formula; system; method; remark; height gained by the departing fragment at t = 20.04 fs [Å]; height gained by the departing fragment at t = 44.04 fs [Å]; height gained by the departing fragment at t = 74.04 fs [Å]; height gained by the departing fragment at t = 109.49 fs [Å]; height gained by the departing fragment at t = 157.51 fs [Å]; height gained by the departing fragment at t = 214.01 fs [Å]
fluorinated monoclinic HfO2(-111), with 18.3 F per nm²; recoil ejection of HfF5 from the surface, kick along the outward normal to the group HfF5 as a whole with ligands that it shared with its neighbours, which has 3 Hf-O and 7 F-Hf bonds to the surface and whose Hf lies 1.78 Å below the highest atom, 1.31 nm² cell at 0 K, one trajectory after a recoil of 11.4 eV, the departing fragment being the kicked atoms with any ligands that hung on them, less any that have broken away; r2SCAN molecular dynamics; may be off, as the trajectory didn't conserve energy well; 0.53; 1.03; 1.53; 2.01; 2.62; 3.00